DFT results

We ran r2SCAN+SOC on the (11-20) surface of CdHgBe2S4 (P3m1) (9.3 Å film) (remark: doubtful: it includes the strain energy of another functional's geometry) and found that its γ_surf is 0.07 J/m2.
We ran PBEsol on the (010) face of TaWMo intermetallic (Amm2, orthorhombic) (film thickness 9.0 Å) and found that its γ_surf is 3.20 J/m2.
When the (10-10) face of Au5CuSn6 intermetallic (P-3m1, trigonal) (film thickness 7.5 Å) is calculated with PBEsol, the γ_surf is 0.77 J/m2.
We ran r2SCAN on the (11-20) face of Ge2SiC (P3m1, trigonal) (film thickness 8.8 Å) (remark: doubtful: it includes the strain energy of another functional's geometry) and found that its γ_surf is 0.39 J/m2.